Relaxed structures from a DFT study of these cases:
- an O vacancy with 2 N in place of 2 O beside it near the interface of amorphous SiO2 on amorphous InGaZnO4
- an O vacancy near the interface of amorphous SiO2 on amorphous InGaZnO4

They can include metastable forms and reference structures, such as a clean host or a free molecule. Learned potentials proposed many of the starting structures, and made any amorphous part.

A periodic cell (Ga20In20N2O147Si35Zn20, charge -1, net moment 1 μB), relaxed in r2SCAN:
244
Lattice="11 0 0 0 11 0 0 0 26.3236" pbc="T T T"
O 6.868 4.578 0.016
Si 9.315 10.113 0.047
O 7.626 10.02 0.147
O 9.779 0.593 0.31
O 6.707 1.926 0.383
O 4.617 3.802 0.54
Zn 0.49 5.835 0.543
O 1.568 7.53 0.504
Zn 8.83 2.162 0.568
Ga 6.258 0.19 0.714
O 2.142 2.574 0.697
O 2.111 10.498 0.807
In 5.405 5.845 0.957
O 9.604 6.065 1.021
O 6.735 7.458 1.083
O 10.011 9.096 1.128
In 8.69 7.611 1.942
Ga 0.896 8.794 1.898
Zn 2.966 3.948 1.977
O 8.994 3.312 2.091
In 1.872 1.087 2.184
O 1.049 4.81 2.173
O 6.005 10.841 2.476
O 4.245 5.482 2.668
Zn 4.572 9.462 2.736
Ga 10.626 3.715 2.802
O 2.649 8.543 2.838
O 5.92 2.934 3.124
O 10.88 7.591 3.096
O 0.676 10.333 3.14
O 0.376 2.103 3.248
O 3.473 0.008 3.358
O 3.087 2.584 3.42
Zn 7.79 2.625 3.411
Zn 3.613 7.069 3.74
O 8.098 8.627 3.655
Ga 5.506 4.594 3.796
Zn 7.391 10.39 3.825
O 6.955 5.732 3.891
Zn 0.73 5.999 3.868
In 4.991 1.305 4.04
O 8.484 0.969 4.162
Ga 2.189 9.94 4.156
O 5.066 8.31 4.288
O 10.247 4.667 4.401
In 10.564 0.723 4.605
In 9.876 8.297 4.822
O 2.326 6.271 4.926
Zn 6.78 7.509 4.864
Ga 2.466 2.284 5.154
O 6.175 10.983 5.281
O 1.63 0.64 5.42
O 4.696 4.677 5.436
In 8.306 5.024 5.398
O 7.194 3.243 5.53
O 2.53 9.141 5.725
O 10.108 10.06 5.791
O 4.135 1.918 5.94
O 8.513 7.044 5.873
Zn 5.021 9.443 5.988
O 1.714 3.703 6.053
O 0.118 7.168 6.126
O 10.059 1.99 6.242
Zn 10.784 3.803 6.201
Ga 3.04 5.037 6.246
In 7.86 1.326 6.304
Ga 1.85 7.623 6.481
Ga 5.521 3.586 6.758
O 6.134 8.056 6.979
O 9.429 4.862 7.26
In 1.945 10.622 7.306
O 3.041 6.523 7.389
Ga 9.892 6.737 7.491
O 6.073 1.936 7.58
O 4.146 10.235 7.565
O 6.496 4.946 7.699
Zn 9.81 10.053 7.705
Ga 4.467 1.051 7.756
O 3.833 4.037 7.763
O 7.813 10.737 7.845
Zn 5.29 6.553 8.072
Ga 7.377 8.875 8.073
Zn 10.424 1.881 8.244
O 1.519 8.734 8.194
O 8.512 2.28 8.348
O 9.136 8.279 8.272
O 2.714 1.394 8.401
O 0.211 0.115 8.485
Ga 2.474 3.216 8.661
Ga 7.835 4.017 8.663
O 0.25 6.283 8.775
O 0.621 3.391 8.865
Ga 7.011 1.204 9.215
In 2.174 7.062 9.357
O 4.347 7.568 9.474
O 5.087 0.673 9.655
Ga 10.663 4.804 9.652
In 4.703 9.595 9.734
O 6.777 8.93 9.818
O 8.811 5.064 9.863
O 6.75 3.051 9.965
Zn 0.799 9.702 9.951
O 3.288 3.202 10.41
Zn 5.145 3.866 10.684
O 3.032 5.804 10.739
O 2.733 10.199 10.697
O 7.657 0.479 10.821
O 6.033 5.691 10.761
In 3.03 1.2 10.906
O 10.263 10.35 11.01
O 1.236 8.088 11.079
In 8.309 9.483 11.164
O 9.644 2.515 11.25
Ga 7.793 5.764 11.317
Ga 4.575 6.7 11.308
O 0.257 5.034 11.409
Ga 10.59 1.026 11.615
Zn 2.13 4.351 11.579
In 7.645 2.324 11.818
O 8.677 7.338 11.785
O 1.191 1.851 11.871
O 4.618 8.619 11.861
O 5.613 2.82 12.403
In 0.116 6.978 12.42
Zn 9.982 4.004 12.509
O 7.979 4.411 12.58
In 2.583 8.919 12.599
O 3.377 1.511 13.007
O 4.439 6.103 13.093
O 5.613 0.286 13.174
Ga 5.552 9.414 13.22
O 7.397 9.438 13.254
Si 4.899 1.74 13.437
O 10.288 8.792 13.351
O 2.411 4.387 13.518
O 2.023 7.036 13.556
O 10.31 0.594 13.652
Zn 8.593 7.807 13.749
O 10.081 5.883 13.832
O 1.496 10.187 13.775
Si 3.104 5.838 13.949
In 1.695 2.423 13.967
N 8.041 1.953 14.063
Si 10.95 10.046 14.108
Zn 7.315 0.184 14.256
N 10.572 3.292 14.328
In 6.742 3.693 14.382
O 4.266 9.109 14.495
Si 9.643 1.889 14.594
O 5.179 2.368 14.865
Si 10.188 4.853 15.068
O 6.376 5.478 15.16
O 8.153 7.51 15.487
O 3.4 5.777 15.56
O 10.452 9.94 15.657
O 2.079 1.615 15.777
O 8.768 4.896 15.9
Si 7.591 6.12 15.995
Si 4.447 9.567 16.041
O 5.628 10.716 16.043
O 9.886 1.417 16.136
O 0.379 5.279 16.054
O 8.02 10.747 16.541
O 3.117 10.251 16.65
Si 9.641 10.899 16.664
O 5.1 8.375 16.906
Si 2.62 0.786 17.012
O 4.627 3.864 17.004
Si 3.692 5.183 17.033
Si 6.615 0.23 17.231
O 6.447 1.834 17.381
O 7.005 6.434 17.5
Si 0.732 5.323 17.611
O 2.265 4.823 17.744
O 3.885 1.46 17.789
Si 5.047 2.566 17.85
Si 5.674 7.245 17.927
O 4.435 6.213 18.042
O 0.579 6.855 18.147
O 1.468 0.691 18.157
O 10.086 10.625 18.175
O 10.711 4.404 18.463
O 6.42 10.54 18.667
Si 0.118 0.575 19.003
O 10.284 1.942 19.201
O 6.046 8.011 19.324
O 5.329 3.02 19.384
O 2.565 8.024 19.448
Si 1.118 7.307 19.593
Si 10.457 3.445 19.734
Si 5.926 9.548 19.847
O 4.355 9.792 20.171
O 0.149 8.351 20.367
O 3.189 4.092 20.477
O 1.281 5.984 20.497
O 0.432 10.963 20.451
O 9.167 3.922 20.605
O 0.744 3.442 20.703
Si 4.754 3.792 20.662
Si 3.34 8.671 20.718
O 5.453 5.243 20.869
Si 1.796 4.583 21.093
O 6.712 9.849 21.212
Si 0.66 9.607 21.28
O 4.065 7.488 21.553
O 2.225 9.386 21.644
O 4.967 2.912 21.997
Si 5.079 6.324 22.016
Si 8.838 3.928 22.194
O 6.474 6.995 22.411
O 7.546 3.015 22.494
O 1.901 4.795 22.681
O 10.883 9.718 22.67
O 8.551 5.421 22.778
O 8.91 8.031 22.776
Si 6.805 10.371 22.761
O 6.119 0.821 22.953
Si 6.128 2.423 23.008
O 10.162 3.434 22.974
O 8.403 10.607 22.996
Si 7.886 6.851 23.148
O 4.395 5.524 23.274
Si 9.464 9.448 23.355
O 6.182 9.338 23.807
Si 2.936 5.09 23.875
O 5.787 2.948 24.501
Si 10.557 3.481 24.549
O 2.968 3.718 24.744
O 2.417 6.387 24.71
O 0.727 2.394 24.792
O 7.643 6.861 24.759
O 9.677 9.413 24.945
O 2.97 0.964 25.098
O 10.898 4.972 25.138
O 2.826 9.13 25.064
O 9.122 3.211 25.297
Si 2.233 2.41 25.409
In 6.251 8.448 25.617
In 8.707 5.281 25.716
Si 2.778 7.622 25.706
Si 3.151 10.524 25.883
Si 5.931 3.254 26.09
O 4.334 7.339 26.185
O 4.755 10.354 26.318

A periodic cell (Ga20In20N2O147Si35Zn20, charge -2), relaxed in r2SCAN:
244
Lattice="11 0 0 0 11 0 0 0 26.3236" pbc="T T T"
O 4.746 10.336 0.018
O 6.875 4.573 0.057
Si 9.293 10.087 0.086
O 7.602 9.999 0.159
O 9.746 0.575 0.315
O 6.698 1.914 0.378
O 1.536 7.516 0.529
Zn 8.832 2.158 0.605
O 4.616 3.801 0.557
Zn 0.472 5.808 0.57
Ga 6.255 0.184 0.731
O 2.147 2.547 0.712
O 2.112 10.496 0.819
In 5.404 5.832 1.002
O 9.582 6.074 0.998
O 6.702 7.459 1.109
O 9.985 9.084 1.177
Zn 2.962 3.923 2.002
In 8.675 7.579 1.972
Ga 0.884 8.743 1.959
O 9.003 3.302 2.12
In 1.899 1.056 2.214
O 1.048 4.777 2.173
O 6.028 10.798 2.481
O 4.247 5.433 2.691
Zn 4.59 9.416 2.728
Ga 10.651 3.659 2.826
O 2.661 8.5 2.842
O 5.929 2.864 3.117
O 10.872 7.548 3.137
O 0.364 2.029 3.232
O 0.703 10.277 3.166
O 3.091 2.541 3.416
O 3.511 10.959 3.355
Zn 7.821 2.605 3.469
O 8.105 8.586 3.658
Ga 5.519 4.521 3.803
O 6.964 5.663 3.826
Zn 3.609 7.028 3.778
Zn 7.433 10.348 3.826
Zn 0.752 5.972 3.913
O 8.523 0.911 4.144
In 5.044 1.232 4.065
O 5.085 8.248 4.243
Ga 2.227 9.906 4.183
O 10.295 4.638 4.402
In 10.605 0.642 4.644
Zn 6.781 7.426 4.848
O 2.358 6.194 4.936
In 9.873 8.263 4.888
Ga 2.538 2.222 5.172
O 6.217 10.898 5.282
O 1.703 0.57 5.386
O 7.302 3.194 5.446
In 8.343 4.984 5.38
O 4.738 4.632 5.455
O 2.575 9.045 5.723
O 8.501 6.972 5.792
O 10.034 10.026 5.847
O 4.204 1.859 5.93
Zn 5.039 9.341 5.966
O 1.787 3.633 6.066
O 10.089 2.022 6.152
Zn 10.867 3.8 6.192
O 0.127 7.093 6.161
In 7.957 1.269 6.302
Ga 3.079 5.001 6.294
Ga 1.832 7.6 6.58
Ga 5.564 3.568 6.787
O 6.18 7.962 6.897
O 9.477 4.807 7.25
In 2.125 10.57 7.318
O 6.209 1.955 7.508
O 2.875 6.399 7.468
O 4.247 10.175 7.529
O 6.643 4.907 7.648
Ga 9.997 6.626 7.595
Ga 4.69 0.952 7.793
O 3.927 3.991 7.801
O 7.912 10.703 7.837
Ga 7.444 8.86 7.875
Zn 9.974 9.943 7.946
Zn 10.588 1.866 8.133
O 0.384 0.174 8.194
O 9.139 8.158 8.171
O 1.566 8.707 8.23
O 8.672 2.207 8.352
Zn 5.615 6.485 8.379
O 2.952 1.322 8.45
Ga 7.985 3.955 8.596
Ga 2.575 3.124 8.681
O 0.731 3.369 8.796
O 0.258 6.22 8.934
Ga 7.245 1.145 9.27
In 2.22 7.061 9.446
O 5.469 0.51 9.54
O 4.39 7.54 9.457
O 6.837 8.739 9.622
Ga 10.777 4.658 9.787
In 4.879 9.51 9.839
O 6.869 3.035 9.89
O 8.912 4.917 9.9
Zn 1 9.815 10.13
O 10.035 10.031 10.177
O 3.292 3.092 10.456
O 6.068 5.669 10.529
Zn 5.207 3.728 10.637
O 3.164 5.765 10.758
O 3.093 10.074 10.784
O 8.068 0.599 10.911
O 0.944 0.689 10.933
In 8.4 9.104 10.895
In 2.929 1.098 10.954
Ga 10.134 0.698 11.236
O 1.331 8.092 11.174
Ga 7.801 5.66 11.257
O 9.859 2.572 11.37
Ga 4.683 6.644 11.365
O 0.523 4.858 11.455
Zn 2.413 4.328 11.707
O 8.755 7.143 11.71
In 7.792 2.591 11.807
O 4.789 8.447 12.009
O 5.597 2.449 12.12
In 0.306 6.761 12.469
O 7.601 4.513 12.652
In 2.72 8.93 12.715
Zn 10.709 3.552 12.818
O 7.497 9.382 12.767
O 3.321 1.42 13.032
O 9.909 10.883 12.952
O 4.633 5.896 13.113
O 5.65 0.105 13.302
Zn 7.798 0.166 13.319
Si 4.941 1.589 13.356
O 2.215 6.954 13.518
O 10.36 8.317 13.513
Ga 5.705 9.181 13.487
O 2.574 4.322 13.621
Zn 8.467 7.829 13.599
O 10.261 5.362 13.679
O 1.349 10.096 13.722
N 8.081 1.923 13.938
Si 10.781 9.851 13.868
Si 3.271 5.767 13.971
In 1.653 2.362 14.14
In 6.74 3.784 14.489
O 6.631 7.886 14.549
O 4.077 9.215 14.537
O 5.189 2.44 14.691
Si 9.2 2.453 15.029
Si 9.69 5.357 15.2
O 8.634 6.636 15.37
O 10.177 9.975 15.405
N 8.856 3.962 15.553
O 6.247 5.392 15.594
O 3.487 5.856 15.582
Si 6.987 6.777 15.673
O 9.949 1.472 16.065
O 2.164 2.13 16.073
O 10.993 5.611 16.14
Si 4.125 9.747 16.07
O 5.464 10.662 16.213
O 2.826 10.591 16.52
Si 9.576 10.948 16.519
O 7.968 10.851 16.628
Si 3.644 5.212 17.041
O 4.453 3.822 17.068
O 6.726 7.403 17.15
O 4.322 8.556 17.144
Si 6.534 0.263 17.246
Si 2.562 1.066 17.169
O 6.378 1.882 17.365
O 2.133 4.989 17.635
Si 0.59 5.476 17.613
Si 5.027 2.607 17.933
Si 5.313 7.553 17.926
O 3.899 1.463 18.022
O 10.188 10.665 17.983
O 4.471 6.183 18.059
O 1.433 0.96 18.329
O 0.517 6.965 18.278
O 10.653 4.479 18.491
O 6.367 10.643 18.745
Si 0.012 0.648 18.973
O 10.117 1.983 19.205
O 5.417 3.151 19.42
O 5.758 8.146 19.383
O 2.546 8.104 19.598
Si 10.377 3.485 19.725
Si 1.117 7.34 19.712
Si 5.812 9.687 19.913
O 4.269 9.988 20.335
O 3.13 3.975 20.432
O 0.226 10.949 20.407
O 1.335 5.976 20.539
O 0.123 8.322 20.534
O 9.121 3.996 20.637
O 0.668 3.445 20.696
Si 4.716 3.865 20.669
O 5.245 5.384 20.874
Si 3.28 8.827 20.855
Si 1.774 4.533 21.085
Si 0.557 9.678 21.324
O 6.663 9.882 21.267
O 4.006 7.67 21.739
O 2.125 9.559 21.717
O 4.972 3.018 22.022
Si 4.989 6.432 22.075
Si 8.82 3.947 22.226
O 6.445 7.005 22.416
O 7.545 3.009 22.522
O 1.925 4.73 22.678
O 10.779 9.827 22.71
O 8.861 8.053 22.807
Si 6.714 10.394 22.818
O 8.517 5.426 22.856
O 6.038 0.858 22.974
Si 6.105 2.461 23.024
O 10.149 3.446 22.992
O 8.3 10.619 23.122
Si 7.84 6.868 23.177
O 4.361 5.588 23.335
Si 9.392 9.471 23.411
O 6.064 9.355 23.845
Si 2.91 5.084 23.899
O 5.783 2.988 24.519
Si 10.547 3.469 24.569
O 2.358 6.372 24.733
O 0.722 2.387 24.807
O 2.959 3.715 24.772
O 7.585 6.876 24.787
O 9.653 9.37 24.991
O 2.969 0.95 25.102
O 2.814 9.11 25.09
O 10.884 4.963 25.152
O 9.114 3.199 25.318
Si 2.23 2.396 25.427
In 6.199 8.45 25.649
In 8.69 5.28 25.699
Si 2.746 7.602 25.733
Si 3.143 10.511 25.897
Si 5.931 3.256 26.113
O 4.299 7.305 26.214

A periodic cell (Ga20In20N2O147Si35Zn20, charge -1, net moment 1 μB), relaxed in r2SCAN:
244
Lattice="11 0 0 0 11 0 0 0 26.3236" pbc="T T T"
O 6.894 4.556 0.016
Si 9.296 10.074 0.109
O 4.749 10.316 0.059
O 7.606 9.982 0.182
O 9.755 0.559 0.344
O 6.727 1.899 0.376
O 1.546 7.502 0.516
Zn 8.854 2.157 0.596
O 4.647 3.768 0.551
Zn 0.474 5.798 0.574
Ga 6.271 0.177 0.74
O 2.172 2.536 0.733
O 2.102 10.472 0.826
In 5.409 5.81 0.938
O 9.577 6.057 0.987
O 6.683 7.455 1.115
O 9.989 9.073 1.206
Ga 0.906 8.734 1.934
Zn 2.998 3.909 2.006
In 8.657 7.56 1.952
O 9.05 3.276 2.137
In 1.927 1.039 2.22
O 1.078 4.765 2.176
O 6.065 10.804 2.499
O 4.303 5.419 2.672
Zn 4.637 9.399 2.711
Ga 10.699 3.639 2.832
O 2.705 8.479 2.821
O 5.983 2.855 3.129
O 10.919 7.522 3.115
O 0.729 10.247 3.188
O 0.419 2.017 3.269
O 3.54 10.95 3.341
O 3.131 2.542 3.445
Zn 7.865 2.571 3.47
Zn 3.661 7.011 3.747
O 8.133 8.565 3.668
Ga 5.583 4.529 3.773
O 7.034 5.664 3.85
Zn 7.461 10.332 3.844
Zn 0.791 5.962 3.911
In 5.076 1.222 4.053
O 8.56 0.894 4.181
O 5.133 8.233 4.238
Ga 2.275 9.865 4.156
O 10.369 4.591 4.437
In 10.644 0.631 4.66
In 9.927 8.271 4.837
O 2.42 6.154 4.917
Zn 6.833 7.418 4.874
Ga 2.575 2.206 5.189
O 6.239 10.889 5.296
O 1.74 0.556 5.404
O 4.808 4.619 5.434
In 8.418 4.964 5.364
O 7.353 3.187 5.475
O 2.659 9.026 5.701
O 8.592 6.956 5.818
O 4.248 1.837 5.938
O 10.07 10.009 5.852
Zn 5.058 9.33 5.953
O 0.185 7.092 6.093
O 10.142 1.977 6.216
O 1.87 3.589 6.197
Zn 10.918 3.76 6.239
In 7.998 1.255 6.324
Ga 3.166 5.002 6.272
Ga 1.888 7.574 6.544
Ga 5.668 3.578 6.756
O 6.216 7.964 6.908
O 9.518 4.794 7.263
In 2.139 10.542 7.288
O 6.263 1.964 7.525
O 2.941 6.389 7.454
Ga 9.987 6.661 7.49
O 4.28 10.186 7.539
Ga 4.712 0.984 7.74
O 6.699 4.915 7.658
O 4.035 4.007 7.806
Ga 7.462 8.868 7.913
Zn 9.97 9.934 7.912
O 7.934 10.713 7.867
Zn 10.616 1.811 8.209
O 9.156 8.169 8.176
O 1.597 8.686 8.16
O 0.412 0.102 8.264
Zn 5.602 6.472 8.331
O 2.938 1.351 8.387
O 8.714 2.205 8.424
Ga 2.569 3.182 8.539
Ga 8.026 3.955 8.608
O 0.727 3.378 8.805
O 0.287 6.276 8.832
Ga 7.245 1.176 9.307
In 2.233 7.101 9.42
O 4.407 7.536 9.442
O 5.436 0.573 9.543
Ga 10.792 4.756 9.697
O 6.819 8.806 9.651
In 4.849 9.538 9.724
O 6.897 3.05 9.939
O 8.934 4.918 9.919
Zn 0.908 9.845 10.089
O 9.972 10.055 10.303
O 3.272 3.137 10.36
Zn 5.175 3.719 10.477
O 6.044 5.662 10.499
In 2.849 1.099 10.686
O 3.069 10.06 10.677
O 3.122 5.827 10.798
O 0.878 0.726 10.915
O 8.03 0.654 10.983
In 8.299 9.207 11.01
O 1.319 8.148 11.132
Ga 7.786 5.7 11.216
Ga 4.68 6.647 11.32
Ga 10.109 0.691 11.375
O 0.482 4.949 11.393
Zn 2.336 4.316 11.597
O 9.855 2.544 11.677
O 8.672 7.206 11.706
In 7.775 2.623 11.907
O 4.758 8.388 12.041
O 5.534 2.595 12.196
In 0.319 6.858 12.438
O 7.566 4.592 12.643
In 2.711 9.028 12.649
O 3.261 1.228 12.751
Zn 10.656 3.77 12.838
O 7.49 9.434 12.949
O 4.617 5.636 13.116
O 9.839 10.976 13.119
O 5.6 0.098 13.244
Si 4.813 1.504 13.219
Zn 7.72 0.245 13.52
O 2.277 6.995 13.458
O 10.324 8.371 13.49
Ga 5.681 9.123 13.512
O 2.373 4.362 13.552
Zn 8.446 7.795 13.621
O 10.336 5.468 13.698
O 1.318 10.111 13.707
Si 3.198 5.744 13.941
Si 10.755 9.882 13.933
In 6.015 4 14.014
N 7.683 2.072 14.082
In 2.176 2.345 14.273
O 6.502 7.666 14.443
O 4.581 2.436 14.541
O 4.045 9.238 14.517
Si 8.815 2.527 15.199
Si 9.761 5.441 15.232
O 8.61 6.653 15.341
O 3.477 5.76 15.538
O 10.231 9.947 15.495
N 9.148 4.004 15.646
O 6.337 5.198 15.594
Si 6.954 6.652 15.625
O 9.67 1.431 16.013
Si 4.081 9.743 16.061
O 0.029 5.862 16.157
O 5.42 10.654 16.193
O 1.96 2.115 16.256
O 2.795 10.607 16.504
Si 9.503 10.912 16.544
O 7.898 10.69 16.616
O 4.396 3.778 17.046
Si 3.603 5.18 17.041
O 6.66 7.327 17.072
O 4.279 8.536 17.113
Si 6.5 0.218 17.238
Si 2.512 1.022 17.273
O 6.352 1.846 17.314
O 2.095 5.003 17.622
Si 0.574 5.569 17.628
Si 5.019 2.589 17.924
Si 5.28 7.534 17.891
O 3.889 1.444 18.044
O 4.437 6.164 18.028
O 10.11 10.715 18.021
O 0.556 7.03 18.341
O 1.451 0.811 18.473
O 10.621 4.568 18.485
O 6.346 10.647 18.747
Si 10.962 0.647 19.032
O 10.142 2.04 19.171
O 5.753 8.141 19.331
O 5.439 3.176 19.383
O 2.584 8.146 19.642
Si 10.376 3.543 19.702
Si 1.166 7.37 19.774
Si 5.834 9.665 19.914
O 3.142 3.927 20.409
O 4.316 10.005 20.376
O 0.084 10.958 20.485
Si 4.731 3.873 20.646
O 9.131 4.027 20.645
O 1.42 5.994 20.567
O 0.167 8.327 20.612
O 0.671 3.483 20.663
O 5.197 5.413 20.851
Si 3.3 8.876 20.904
Si 1.808 4.524 21.076
O 6.719 9.826 21.251
Si 0.556 9.709 21.378
O 2.142 9.655 21.721
O 4.019 7.709 21.791
O 5.024 3.033 21.993
Si 4.987 6.443 22.079
Si 8.85 3.944 22.236
O 6.464 6.98 22.398
O 7.587 2.99 22.528
O 1.961 4.677 22.673
O 8.88 8.037 22.819
O 10.821 9.805 22.793
Si 6.743 10.374 22.795
O 6.064 0.84 22.907
O 8.534 5.408 22.908
Si 6.138 2.441 22.997
O 10.187 3.442 22.99
O 8.324 10.601 23.127
Si 7.847 6.86 23.182
O 4.378 5.584 23.339
Si 9.408 9.451 23.44
O 6.074 9.358 23.836
Si 2.927 5.071 23.896
O 5.796 2.938 24.502
Si 10.576 3.458 24.568
O 2.357 6.368 24.706
O 0.748 2.376 24.824
O 2.978 3.717 24.797
O 7.575 6.88 24.79
O 9.639 9.339 25.023
O 2.993 0.943 25.13
O 2.825 9.107 25.088
O 10.907 4.953 25.155
O 9.14 3.186 25.312
Si 2.255 2.391 25.444
In 6.204 8.45 25.639
In 8.71 5.275 25.659
Si 2.75 7.59 25.71
Si 3.149 10.496 25.911
Si 5.956 3.229 26.089
O 4.305 7.288 26.183

A periodic cell (Ga20In20N2O147Si35Zn20, charge +5, net moment 1 μB), relaxed in r2SCAN:
244
Lattice="11 0 0 0 11 0 0 0 26.3236" pbc="T T T"
Si 9.273 10.137 0.189
O 6.632 1.917 0.338
O 7.602 10.095 0.298
O 4.484 10.361 0.402
Zn 0.461 5.774 0.511
O 1.586 7.427 0.548
Zn 8.661 2.182 0.61
O 4.527 3.762 0.571
Ga 6.162 0.208 0.74
O 9.833 0.602 0.651
O 1.829 2.476 0.696
O 1.714 10.358 0.726
In 5.405 5.827 0.893
O 9.583 5.959 1.128
O 6.815 7.404 1.138
O 9.979 9.047 1.178
In 0.757 0.978 1.686
Zn 2.865 3.808 1.795
Ga 0.844 8.769 1.814
In 8.722 7.547 2.075
O 9.145 3.099 2.234
O 1.036 4.848 2.219
Zn 4.353 9.764 2.433
O 6.031 0.089 2.545
O 4.374 5.694 2.652
O 2.457 8.725 2.814
Ga 10.638 3.827 2.94
O 6.096 3.171 3.124
O 3.333 0.287 3.173
O 10.786 7.629 3.166
O 0.456 10.479 3.17
O 0.591 2.285 3.515
O 3.341 3.157 3.505
Zn 3.519 7.233 3.476
Zn 7.869 2.697 3.602
In 4.884 1.575 3.721
Ga 5.53 4.78 3.769
O 8.137 8.737 3.796
Zn 0.734 6.085 3.851
O 4.984 8.52 3.861
Zn 7.254 10.501 3.947
O 7.102 5.873 3.988
Ga 2.126 10.221 4.052
O 8.508 0.961 4.343
Zn 6.586 7.661 4.502
O 10.218 4.769 4.561
In 10.604 0.77 4.747
Ga 2.284 2.466 4.788
O 2.376 6.373 4.828
In 9.938 8.423 4.929
O 5.807 0.201 5.285
O 1.795 0.79 5.403
O 4.883 5.047 5.49
O 7.324 3.352 5.61
In 8.254 5.3 5.639
O 2.638 9.249 5.569
Zn 4.784 9.41 5.615
O 4.29 2.358 5.716
O 10.846 9.992 5.879
Ga 3.116 5.129 6.059
O 1.837 3.729 6.191
O 0.222 7.147 6.17
Zn 10.824 3.886 6.284
O 8.633 7.366 6.348
In 7.959 1.441 6.397
O 10.134 2.053 6.361
Ga 1.953 7.731 6.362
O 6.085 8.087 6.495
Ga 5.593 3.643 6.605
Ga 4.698 0.965 6.828
O 8.262 10.434 6.972
In 1.986 10.67 7.237
O 3.139 6.563 7.283
O 4.251 10.27 7.34
O 9.467 5.001 7.437
Ga 7.592 8.753 7.44
O 6.098 1.897 7.617
O 6.626 5.026 7.613
Zn 5.255 6.665 7.552
Ga 10.148 6.854 7.659
Zn 10.064 10.064 7.657
O 4.03 4.108 7.781
O 3.03 1.351 8.122
O 1.66 8.746 8.13
Ga 2.487 3.098 8.222
Zn 10.417 1.816 8.321
O 8.487 2.371 8.434
O 0.35 0.143 8.617
Ga 8.018 4.216 8.612
O 9.425 8.379 8.561
O 0.652 3.32 8.699
O 0.447 6.28 8.947
O 4.525 7.778 9.15
O 6.964 9.274 9.17
Ga 6.853 1.684 9.345
In 2.412 7.129 9.293
In 4.856 9.787 9.251
Zn 4.862 4.222 9.585
Ga 10.974 4.695 9.708
O 6.604 3.455 10.02
Zn 1.082 9.774 10.047
O 5.423 0.623 10.092
O 3.132 3.187 10.109
O 9.121 4.62 10.152
O 6.726 6.398 10.303
O 3.78 5.761 10.428
In 8.672 9.063 10.422
O 3.009 10.191 10.41
In 3.285 1.195 10.573
Ga 5.124 7.029 10.746
O 7.942 1.052 10.789
Ga 8.126 5.829 11.234
O 1.58 8.027 11.159
O 10.39 10.222 11.152
O 0.8 4.911 11.381
Zn 2.763 4.495 11.478
Zn 6.619 10.911 11.544
O 9.248 7.249 11.557
In 7.936 2.847 11.806
Ga 10.727 0.77 12.034
O 1.477 1.337 12.124
O 4.742 8.16 12.143
O 7.356 9.212 12.137
O 9.914 2.399 12.326
In 0.226 6.88 12.273
O 4.177 1.811 12.395
O 7.608 4.739 12.618
Zn 0.083 3.825 12.857
In 2.806 8.521 12.893
O 3.99 4.831 13.13
Zn 8.54 8.198 13.285
O 5.773 10.87 13.309
O 6.488 2.401 13.493
O 2.025 6.582 13.495
Ga 5.793 8.982 13.482
Si 5.207 1.362 13.597
O 10.255 5.505 13.653
O 10.351 8.411 13.699
In 2.528 1.928 13.815
In 5.9 4.383 13.784
O 1.783 3.926 13.966
O 10.573 0.269 14.11
Si 2.75 5.276 14.135
O 1.566 9.675 14.068
O 6.996 7.873 14.415
Si 0.045 9.61 14.506
O 4.207 8.922 14.568
O 4.252 1.571 14.878
N 10.295 2.946 14.91
Si 9.926 5.56 15.209
Si 10.805 1.279 15.396
O 6.268 5.452 15.39
N 9.59 3.692 15.479
O 3.311 5.625 15.589
O 1.4 1.438 15.739
O 8.708 6.444 15.683
Si 7.095 6.777 15.656
O 10.407 9.602 16.02
Si 4.129 9.489 16.108
O 0.18 5.545 16.174
O 5.46 10.374 16.268
O 2.785 10.341 16.416
O 9.832 1.032 16.596
O 4.443 3.683 16.844
O 7.885 10.45 16.854
O 6.647 7.413 17.05
Si 2.31 0.705 17.096
Si 3.622 5.054 17.088
Si 9.466 10.486 17.055
O 4.182 8.328 17.209
O 6.166 1.624 17.333
Si 6.442 0.017 17.373
O 3.514 1.509 17.738
O 2.149 4.841 17.75
Si 4.846 2.453 17.82
Si 0.612 5.356 17.754
O 4.565 5.973 18.017
Si 5.291 7.413 17.963
O 1.151 0.567 18.158
O 10.643 4.25 18.428
O 0.419 6.834 18.368
O 9.932 10.32 18.571
O 6.195 10.534 18.881
Si 10.936 0.438 19.229
O 10.119 1.819 19.327
O 5.107 3.021 19.304
O 5.766 7.992 19.393
O 2.442 7.887 19.694
Si 10.364 3.35 19.778
Si 0.954 7.26 19.839
Si 5.721 9.505 20.035
O 4.164 9.747 20.389
O 3.08 4.199 20.465
Si 4.628 3.799 20.64
O 9.087 3.907 20.604
O 0.027 8.352 20.584
O 0.523 10.944 20.617
O 0.682 3.333 20.703
O 1.01 5.893 20.68
O 5.407 5.203 20.915
Si 3.22 8.568 20.954
Si 1.673 4.509 21.168
O 6.558 9.701 21.384
Si 0.604 9.586 21.489
O 3.997 7.399 21.741
O 4.822 2.863 21.937
O 2.121 9.245 21.918
Si 5.037 6.23 22.119
Si 8.727 3.929 22.189
O 7.39 3.085 22.5
O 6.401 6.949 22.559
O 1.837 4.637 22.759
O 8.551 5.445 22.758
O 10.784 9.822 22.827
O 5.987 0.827 22.931
O 8.824 8.093 22.894
Si 6.677 10.377 22.869
Si 5.984 2.426 22.971
O 10.023 3.373 22.98
O 8.269 10.652 23.077
Si 7.869 6.837 23.188
O 4.359 5.367 23.343
Si 9.352 9.527 23.45
Si 2.888 4.974 23.924
O 6.065 9.458 24.041
O 5.618 2.92 24.481
Si 10.451 3.399 24.536
O 0.599 2.272 24.74
O 2.862 3.625 24.843
O 2.405 6.286 24.766
O 7.676 6.814 24.819
O 9.587 9.569 25.048
O 2.812 9.062 25.126
O 2.853 0.878 25.196
O 10.819 4.878 25.164
O 9.042 3.133 25.343
Si 2.08 2.317 25.397
Si 2.788 7.539 25.723
In 6.373 8.353 25.664
In 8.683 5.232 25.776
Si 5.815 3.229 26.047
Si 2.962 10.446 25.978
O 4.366 7.32 26.182
O 6.79 4.531 26.301
